Computed values

DD-PBE0 on HSE06 geometries gives the La_Al-Si_Al associate in alpha-Al₂O₃ [R3̄c] (charge 0, spin 1/2, about C1 symmetry, nucleus: O with 3 Al at 1.81 to 2.01 Å, 2.35 Å from the atom with the most spin) (remark: this charge is never the stable one) an isotropic hyperfine parameter a for ¹⁷O of -104 MHz, a ¹⁷O anisotropic HFCC A_aniso (A∥ = A_iso + 2A_aniso) of -12.8 MHz, an oxygen-17 quadrupole coupling constant (QCC) of 2.15 MHz and a ∫(ρ↑ − ρ↓) dV over the atom's Voronoi cell of 0.094 electrons.
r2SCAN on r2SCAN+rVV10 geometries predicts that a surface O atom (bonded to 2 Zr, and to Si of the adsorbate; 0.1 Å above the adsorbate-free surface's top heavy atom) beside intact adsorbed SiF4 on ZrO₂(1̄11) (monoclinic, clean surface) (at a coverage of 0.75/nm²) (remark: at best metastable, as a reacted form is lower) has a ground-state partial charge on O from Bader analysis of -1.48 e and a Q_Bader of O (final state, incl. core-hole charge) of -0.86 e.
DFT-HSE06 predicts that Si on B's site next to Si on B's site in h-BN [P63/mmc] (at the measured lattice, charge +1, spin 1/2, about C1 symmetry, nucleus: N with 1 B at 1.43 Å and 2 Si at 1.65 to 1.71 Å, 1.71 Å from the atom with the most spin) has a l = 1 component of the spin population in the atom's PAW sphere of 0.047 electrons.
r2SCAN ΔSCF on r2SCAN+rVV10 geometries predicts that an O atom (bonded to C, and to Hf of the surface; accepting an H bond from O) of intact adsorbed HCHO on amorphous HfO₂ surface at a coverage of 6.7 OH per nm² (at a coverage of 0.84/nm²) (remark: not checked against measurements; one small patch, and a learned potential made the glass; at best metastable, as a reacted form is lower; a bond of the surface opens) has an O 1s binding energy shift relative to O bonded to C in gas-phase HCHO of -3.37 eV, an initial-state contribution to the oxygen 1s chemical shift from oxygen bonded to carbon in HCHO vapour of -1.15 eV and a core-hole screening part of the O 1s CLS relative to O bonded to C in an isolated HCHO molecule of -2.22 eV.
r2SCAN+rVV10 gives ZnO, layered hexagonal, buckling suppressed by constraint, Ga dopant on 8.33% and compensating V_cation on 4.17% of cation sites (zero stress, one Zn₄₂Ga₄O₄₈ special quasirandom structure (SQS)) a CN_eff(Zn) of 4.4, an average bond distance of Zn to its bonded neighbors of 2.018 Å, a CN_eff(Ga) of 4.5, an average bond distance of Ga to its bonded neighbors of 1.917 Å, a CN_eff(O) of 4.2 and an average bond distance of O to its bonded neighbors of 2.007 Å.
optB88-vdW on rev-vdW-DF2 geometries predicts that an ordered monolayer of the carboxylic acid C3H6O2 (R-COOH → RCOO* + H*, R = ethyl, H* on a surface anion) on bare GaN(10-10) (3.04 molecules per nm², 1 per cell) (remark: this kind of calculation missed its lab check; such changes were mostly too negative) has a work function shift relative to the uncoated surface, from the vacuum potential step in the absence of band bending of -1.59 eV.
DFT-r2SCAN predicts that InAlP2 (P-4m2) with Cd on 12.5% of the In sites (1.4×10²¹ cm⁻³) (ordered alloy, periodic array of neutral dopants, at the undoped r2SCAN lattice, no spin-orbit coupling) (remark: the same calculation in HSE06 missed its lab check) has a calculated doping-induced band gap change between the host-like band edges of -0.040 eV.
DFT-r2SCAN gives cubic SiC [F4̄3m] (fully relaxed (110)[001] shear deformation) a ρv² of the slowest elastic wave under 24.5% shear strain of 45.9 GPa.
r2SCAN ΔSCF on r2SCAN+rVV10 geometries gives an F atom (in C4F5; bonded to C; F-C 1.37 Å) of reacted hexafluorobutadiene (split into C4F5 (on Mg and O) and F (on Mg)) on clean (100) surface of MgO (at a coverage of 0.71/nm²) (remark: its lab check passed, but had no case like this; other products may be lower) an E_B(F 1s) (adsorbate-free surface E_vac = 0, calibrated to one experimental line) of 691.26 eV.
PBEsol on r2SCAN geometries gives a recoiling Te atom in Sb2Te3 (tetradymite structure, bonded to 6 Sb, 140-atom cell at 0 K, at r2SCAN+rVV10's lattice, kicked about 3° off [0001], 48° from pointing at a bonded neighbour, on a line that passes 2.4 Å from the Sb atom 2.1 Å ahead, one trajectory after a recoil of 10.9 eV) (remark: not checked against measurements) a max. PE over trajectory frames (perfect lattice taken as zero) of 7.88 eV.
HSE06 on r2SCAN geometries predicts that an O atom (bonded to 3 Ga; 2.68 Å from the defect) at an O vacancy with one H 6.8 Å away (charge +1; as H on metal; the missing O was bonded to 2 In, 1 Ga and 1 Zn; the metals nearest to the vacant site are Zn at 1.9 Å, In at 1.9 Å, Ga at 2.3 Å, In at 2.5 Å and In at 3.4 Å) in amorphous In-Ga-Zn oxide (In:Ga:Zn = 3:2:1) (remark: such values missed their lab check; a learned potential made the glass; includes a lasting rearrangement of the glass) has a nuclear quadrupole coupling constant C_Q of ¹⁷O of 5.64 MHz.
DFT-PBEsol gives vacancy-assisted diffusion of substitutional Cr on Ag sites in 3C-Ag (path: the lowest for long-range travel) (remark: a rival form or path lies close; this method missed its lab check) a lowest principal value of the migration dipole tensor, P_saddle − ⟨P_ground⟩ with the ground state averaged over its orientations (positive when it dilates the lattice) of -0.3 eV, an intermediate principal value of the saddle-point elastic dipole tensor relative to the orientation-averaged ground state (positive = expansive) of 0.7 eV and a largest eigenvalue of ΔP_ij = P_ij(saddle) − ⟨P_ij(ground state)⟩ averaged over orientations (positive for lattice expansion) of 5.9 eV.
DFT-HSE06 predicts that the Zn_Si-Crᵢ associate in diamond cubic Si [Fd3̄m] (total spin moment of 3 μB in the +1 charge state and 4 μB in the 0 charge state) (remark: such values missed their lab check) has an emission FWHM at 0 K for electron capture in charge state +1 of 0.09 eV and a free-to-bound emission linewidth at 0 K (hole capture in charge state 0) of 0.11 eV.
PBE0-D3(BJ)//ωB97X-D3(BJ) gives the gas-phase adduct of SiCl(CH₃)(OH)₂ with H₂O preceding protonolysis to SiCl(OH)₃ and CH₄ (spin singlet) (remark: not checked against measurements) a relative enthalpy ΔH at 298 K (isolated reactants taken as zero) of -28.6 kJ/mol.
DFT (LDA) gives ZnO in the flat-layer P6_3/mmc-type hexagonal structure (planarity imposed), 25% of cation sites occupied by Cd (Zn₃₆Cd₁₂O₄₈ SQS supercell, one configuration, coherent with wurtzite (0001) at 0% biaxial strain) (remark: not checked against measurements) a relative energy with respect to the wurtzite film of 242.0 meV per formula unit.
r2SCAN+rVV10 gives Sn(NMe2)4 adsorbed on bare θ-TaN(0001), ending in Ta (coverage 1.12 per nm², reacted: split into SnC6H16N3 (on Ta), C2H5N (on Ta) and 3 × H (on Ta), 1 Sn-N and 3 C-H bonds opened) (remark: this method missed its lab check; the surface is metastable, as it has a lower form; other products may be lower) an energy change on reactive adsorption of the gas-phase molecule (negative if exothermic) of -8.60 eV.
DFT-HSE06 predicts that the Si_Ge-V_Ge associate in Ge-I (total spin moment of 2 μB in the -2 charge state and 1 μB in the -3 charge state) (remark: the spin is unsure; the pair isn't bound at some charges; depends on the cell's size) has a mass-weighted structural difference ΔQ = (Σ m_i ΔR_i²)^½ between charge states -2 and -3 of 2.38 amu^½ Å and a maximum atomic displacement between charge states -2 and -3 of 0.13 Å.
G0W0@ωB97X-D3(BJ)//ωB97X-D3(BJ) gives gaseous SiCl2(CO) (name: carbonyldichlorosilicon) a binding energy of occupied level 1, counted from the highest, with levels of like energy grouped of 9.7 eV, a binding energy of occupied level 2, counted from the highest, with levels of like energy grouped of 11.5 eV, a binding energy of occupied level 3, counted from the highest, with levels of like energy grouped of 12.0 eV, a binding energy of occupied level 4, counted from the highest, with levels of like energy grouped of 12.4 eV, a binding energy of occupied level 5, counted from the highest, with levels of like energy grouped of 13.0 eV and a binding energy of occupied level 6, counted from the highest, with levels of like energy grouped of 13.9 eV.
RPBE gives B diffusion along the Σ11 (113)[1-10] symmetric tilt grain boundary in bcc W (remark: the same calculation in r2SCAN missed its lab check) an energy of substitutional B above the most favourable B configuration there of 1.99 eV and an energy of the B interstitial relative to the lowest-energy B configuration there of 0.00 eV.
rev-vdW-DF2 gives the reaction CH3NH* → CH2NH* + H* on Al/Cu-terminated η2-CuAl(001) (axes b < c < a) (remark: not checked against measurements) a ΔE of reaction with adsorbates at infinite separation of 0.34 eV.
r2SCAN on r2SCAN+rVV10 geometries gives a surface O atom (bonded to H, and to O of the adsorbate; 0.2 Å above the adsorbate-free surface's top heavy atom) beside reacted atomic O (turned into HO2 (with OH from the slab, on Ga)) on hydroxyl-terminated beta-Ga₂O₃ (010) surface carrying 5.8 OH/nm² at terminal sites and 5.8 OH/nm² at bridging sites (at a coverage of 0.73/nm²) (remark: other products may be lower; less sure, as electrons probably drifted into a level that the hole pulls down) a Q_Bader of O (final state, incl. core-hole charge) of -0.43 e.
r2SCAN+rVV10 gives the reaction Si-O + NH3 → Si-NH2 + H-O of one molecule with one Si-O bond in vitreous CaMgSi₂O₆ (unreacted molecule beside one Si–O bond (1.7 Å, chosen for a low saddle-point energy), Si under attack 5-fold coordinated by O, leaving O 2-fold by Si at 126° to the bond) (remark: a learned potential made the glass; other bonds change too) a Bader effective charge of the Si being attacked of 3.25 e, an AIM charge on the departing oxygen atom of -1.62 e, a net atomic charge of the molecule's N from Bader analysis of -1.40 e and a Bader charge of the transferred hydrogen of 0.42 e.
DFT-r2SCAN gives an In atom (bonded to 6 O; to 5 O without the defect; 2.85 Å from the defect) at interstitial H (charge -1; as a hydroxyl; nearest metals Ga at 2.6 Å, Ga at 2.7 Å, In at 2.9 Å, Ga at 3.0 Å and Ga at 3.4 Å) in amorphous-phase InGaZnO₄ (remark: such values missed their lab check, which had only other elements; a learned potential made the glass; metals trap two of the electrons, and in HSE06 such forms are almost never as stable as charge +1; includes a lasting rearrangement of the glass) a ¹¹⁵In NQCC (C_Q) of 312 MHz and an asymmetry parameter η of the electric field gradient tensor of 0.33.
r2SCAN-D4/SMD//B3LYP-D4 predicts that H₃PO₄-facilitated water attack on cluster-modeled SiGe (SiH₂(GeH₃)-OH) with Si-O bond rupture in an aqueous medium (3 additional explicit water molecules, 1 M etchant, associative mechanism) (remark: this method missed its lab check) has a Gibbs free energy of the reactant complex relative to the separated reactants at 25 °C of 12.8 kJ/mol, a Gibbs free energy of the intermediate (adduct) relative to the separated reactants at 25 °C of 59.8 kJ/mol and a ΔG_PC relative to isolated reactants (T = 25 °C) of 12.0 kJ/mol.
r2SCAN ΔSCF on HSE06 geometries predicts that an In atom (bonded to 5 O at 1.99 to 2.39 Å; 4.2 Å from the defect's centre; 1.2 Å into the amorphous InGaZnO4 from the interface) at N on O's site with added H (charge +6; 0.2 Å into the amorphous InGaZnO4 from the interface) in a stack of a-SiO₂-coated a-InGaZnO₄ (model structure 2) (remark: atoms' shifts narrowly missed their lab check; one small model of the interface; includes a wider rearrangement of the stack; an unsure alignment; a final state kept from drawing electrons into an empty level) has an In 3d XPS peak shift toward higher binding energy from the average position inside the amorphous InGaZnO₄ before the defect is introduced of 1.44 eV.
r2SCAN+rVV10 predicts that the reaction Zn(CH3)2(g) → ZnCH3* + CH3* (dissociative adsorption; ZnCH3 goes to the As atom and CH3 to the Ga atom) at two bonded surface atoms (bare Ga and bare As) on adsorbate-free GaAs(111)A in its (2×2) phase (surface supercell of 1.66 nm²) has a Bader partial charge of the reacting gallium atom at the transition state of 0.81 e, a Bader partial charge of the reacting arsenic atom at the transition state of -0.74 e, a Bader partial charge of the reacting zinc atom at the transition state of 0.77 e and a Bader partial charge of the reacting carbon atom at the transition state of -0.48 e.
r2SCAN+rVV10 on rescaled rev-vdW-DF2 geometries predicts that one niobium atom incorporated on the tantalum sublattice of TaSi₂ at 0.8 Å below the silicon-terminated (101̄2) face (remark: the same calculation in rev-vdW-DF2 missed its lab check on pure metals) has a ΔE_sub (Nb from Nb(s), Ta to Ta(s)) of -0.30 eV and a ΔE_seg (this site minus the equivalent site at 4.2 Å depth) of -0.07 eV.
PBE0-D3(BJ)//ωB97X-D3(BJ) predicts that the reactant complex of the gas-phase protolysis In(CH3O)2Cl + CH3OH → In(CH3O)3 + HCl (singlet) (remark: not checked against measurements) has a relative enthalpy ΔH at 298 K (isolated reactants taken as zero) of -77.7 kJ/mol.
DFT-r2SCAN gives orthorhombic NiAl₃ [Pnma] (Fe3C type, c < a < b setting, pulled along [010] with all other stress components zero) (remark: past the first instability in r2SCAN) a lowest zone-center optical phonon frequency under 12.5% tensile strain (negative = imaginary) of 2.94 THz.
harmonic transition-state theory on optB88-vdW//rev-vdW-DF2 gives the reaction Al(C2H5)3* → Al(C2H5)2* + C2H5* on Al-terminated RuAl(100) precovered with 1.9 dmbd per nm² (1.61 nm² cell, dmbd: 2,3-dimethylbutadiene) (remark: the same calculation in rev-vdW-DF2 missed its lab check on clean surfaces' barriers; the layer rearranges into a higher form than its reference, and a lower one may exist; may be too fast, as any rise to the separated fragments isn't counted) a 200 °C forward rate constant, log10(k/s⁻¹) of -1.4, a 300 °C forward rate constant, log10(k/s⁻¹) of 1.3, a 400 °C forward rate constant, log10(k/s⁻¹) of 3.1 and a decadic logarithm of the reactive sticking coefficient at 300 °C in the absence of blocking by the layer of -10.9.
DFT-HSE06 gives N on O's site near the interface of amorphous Al2O3 on amorphous InGa3Zn2O8 (1.8 Å into the amorphous Al2O3 from interface 1, at a site bonded to 2 Al + 1 Ga) (remark: one site in one model; this method missed its lab check) a Fermi level above the amorphous InGa₃Zn₂O₈ VBM at which charge states +1 and 0 have equal formation energy of 1.92 eV, a (+1/0) charge transition level below the CBM of amorphous InGa₃Zn₂O₈ of 0.94 eV, a Fermi level above the amorphous Al₂O₃ VBM at which charge states +1 and 0 have equal formation energy of 1.63 eV, a (+1/0) charge transition level below the CBM of amorphous Al₂O₃ of 3.81 eV, a Fermi level above the amorphous InGa₃Zn₂O₈ VBM at which charge states 0 and -1 have equal formation energy of 2.47 eV and a (0/-1) charge transition level below the CBM of amorphous InGa₃Zn₂O₈ of 0.39 eV.
DFT-r2SCAN predicts that the Nᵢ-V_Al associate in tetragonal CuAl₂ [I4/mcm] has a relaxation volume V_rel calculated with a supercell of 192 lattice sites of 3.0 Å^3, a shortest defect–Al distance of 1.87 Å and a distance from the N defect atom to the center of the vacant site of 2.98 Å.